The (110) surface of B2 FeCo (Pm-3m) was studied in r2SCAN, where its H2O adsorption energy ΔE_ads in the molecular state from r2SCAN equals -0.46 eV.
Pb2CdTeO6 (P21/c, monoclinic) was studied in HSE06, where its calculated E_gap equals 3.3 eV.
Ba3W2O9 (R-3m, rhombohedral) was studied in r2SCAN, where its density ρ equals 7.71 g/cc, its decomposition energy ΔEd (compound minus competing phases) equals -2 meV/atom and its cohesive energy Ec equals 6.32 eV/atom.
Within RPBE, the (301) surface of Pd6Au2Al (P42/mnm) is found to have a ΔE_ads of undissociated O2 at the RPBE level of -0.64 eV.
Within r2SCAN, the Fe2Co3Ge(0001) surface (P-3m1, trigonal) is found to have a surface energy per unit area of 2.2 J/m2.
Mn5PdS8 (C2/m) was studied in r2SCAN, where its ΔHf equals -0.8 eV/atom.
CdAlSbSe (R3m, rhombohedral) was studied in r²SCAN+rVV10, where its bulk elastic modulus equals 55 GPa.
the LiMgAg3(105) surface (P4/mmm, tetragonal) was studied in r2SCAN, where its surface energy per unit area equals 0.8 J/m2.
Within r2SCAN, CoNiAs2 (P-3m1, trigonal) (remark: the magnetic order is undecided) is found to have a maximum local magnetic moment of 0.38 μB, a Js of 0.00 T, a magnitude of the spin polarisation of the Fermi-level density of states of 0.00 % and an energy change from FM to the most stable non-FM ordering of -4 meV per magnetic atom.
Within r2SCAN, monoclinic GaAlO3 (C2/m, monoclinic) is found to have an electronic part of the relative permittivity at the r²SCAN level of 3.34.
Zn8In7BiP8S8 (R3m, rhombohedral) was studied in B3LYP, where its density ρ equals 4.32 g/cc and its decomposition energy ΔEd (compound minus competing phases) equals 93 meV/atom.
MgGeAs2 (I-42d, tetragonal) was studied in HSE06, where its calculated direct gap Eg^dir equals 1.57 eV.
MgFeCrO4 (P4122, tetragonal) was studied in r²SCANh, where its calculated direct gap Eg^dir equals 2.74 eV, its density ρ equals 4.56 g/cc and its decomposition energy ΔEd (compound minus competing phases) equals -3 meV/atom.
Within rev-vdW-DF2, SbPO4 (P21/m, monoclinic) is found to have a magnetic moment per atom of 0.0 Bohr magnetons per atom.
When Ca2Ge7O16 (P-4b2) is measured, the optical gap is 5.5 eV (powder, diffuse reflectance). Ca2Ge7O16 (P-4b2) was studied in HSE06, where its calculated direct gap Eg^dir equals 5.11 eV, its density ρ equals 4.65 g/cc and its decomposition energy ΔEd (compound minus competing phases) equals -15 meV/atom.
Within r2SCAN, DyFe2Al2B (P4/mmm) is found to have a density ρ of 6.43 g/cc, a decomposition energy ΔEd (compound minus competing phases) of 83 meV/atom and a N(EF) of 0.47 per eV per atom.
A (01-11)-oriented surface of silver subfluoride (Ag2F) (P-3m1, trigonal) was studied in r²SCAN+rVV10, where its surface energy per unit area equals 0.8 J/m2.
Within r2SCAN, interstitial H in Cu3Ag (P4/nmm) is found to have a H binding energy (one added atom) of -0.38 eV, an effective volume of one added hydrogen atom of 2.5 Å3 and a change in total magnetic moment of the cell on adding one H atom of 0.00 μB.
ZrTi4N6 (C2/m, monoclinic) was studied in r2SCAN, where its area-weighted mean surface energy from the Wulff construction equals 1.221 J/m2, its surface area fraction of the dominant form on the equilibrium crystal shape equals 61 %, its Wulff shape flatness equals 1.2, its elongation of the equilibrium crystal shape equals 1.02, its Wulff shape sphericity Ψ equals 0.81 and its 5 nm particle formation energy equals -1.626 eV/atom.
Within r²SCAN+rVV10, SrCu3As2 (P-3m1, trigonal) is found to have a density ρ of 6.75 g/cc, a cohesive energy Ec of 3.86 eV/atom and a N(EF) of 0.51 per eV per atom.
LiPr3Rh3 (Cmcm, orthorhombic) was studied in r2SCAN, where its minimum site-exchange energy of two unlike atoms equals 1.00 eV.
Within HSE06, pyrite-type ZnO2 is found to have an average volume per atom of 10 Å³ per atom.
When ZrI4 (phase not stated) is measured, the formation enthalpy is -489.9 kJ/mol. Within r²SCAN+rVV10, ZrI4 (P2/c, monoclinic) is found to have a ΔHf of -1.1 eV/atom.
As measured, YBiTe3 (Bi2Te2S type, R-3m) has a density of 6.78 g/cm³ (directly measured density). Within r²SCAN+D4, YBiTe3 (P21/m, monoclinic) is found to have a density ρ of 6.35 g/cc and a decomposition energy ΔEd (compound minus competing phases) of 30 meV/atom.
Within r²SCAN+rVV10, Sr3Sc2O6 (I4/mmm, tetragonal) is found to have a magnetic moment per atom of 0.0 Bohr magnetons per atom.
the Mn2Fe3Ga3(112) surface (Pmmm, orthorhombic) (slab: large) was studied in RPBE, where its RPBE ΔE_ads(*H) equals -0.749 eV.
the weberite-type Na2MgCrF7(001) surface was studied in r²SCAN+U, where its surface energy per unit area equals 0.8 J/m2.
Within r²SCAN+rVV10, IrAsSe (P213) is found to have a ΔHf of -0.6 eV/atom.
Ge2Te3 (C2/m, monoclinic) was studied in the single-layer tool (HSE06, on r²SCAN+rVV10's structure), where its HSE06 band gap of the free-standing monolayer equals 1.90 eV.
CaNi4Zn (P-6m2, hexagonal) was studied in r2SCAN, where its calculated E_gap equals 0.0 eV.
Ti3Pd (Pm-3n, cubic) was studied in r2SCAN, where its average volume per atom equals 16 Å³ per atom.
Within HSE06, Sn6GeO8 (F-43m) is found to have a calculated E_gap of 2.1 eV.